tetragonal NaTcO4 (#88), temperature: 300; Boltzmann equation in PET-MAD, on a structure that the potential relaxed and DFT didn't; orientationally averaged κ_ph at T = 300 K from the BTE with MLIP force constants: 0.96 W/m-K; κ_L along the highest-κ_L direction (BTE, MLIP, 300 K): 1.02 W/m-K; min. principal κ_L (300 K, BTE, MLIP): 0.84 W/m-K; κ_ph anisotropy ratio (max/min, 300 K, MLFF + BTE): 1.22; average isotopically pure lattice thermal conductivity at 300 K (BTE, machine-learning potential): 0.98 W/m-K; mode-averaged relative phonon linewidth ⟨Γ/ω⟩ (MLFF + BTE, 300 K): 7.8 %